Computed values

1. Au10Ge2Sr (Fmmm): r2SCAN D(E_F) 0.32 per eV per atom
2. LaAg3 (Pmmn): r2SCAN D(E_F) 0.45 per eV per atom
3. AlMg30O32V (P4/mmm): r²SCAN+U D(E_F) 0.026 per eV per atom
4. SbTa4 (I4/m): r2SCAN D(E_F) 0.64 per eV per atom